PET-OMat-S (machine-learned potential) predicts that In2GaAs3 (Imm2) (remark: without LO-TO splitting) has a highest optical phonon frequency at Γ of 233 cm⁻¹.
rVV10 predicts that TiPBr (P-6m2) (-0.75% biaxial strain in the (0001) plane) (remark: without LO-TO splitting) has a highest optical phonon frequency at Γ of 427 cm⁻¹.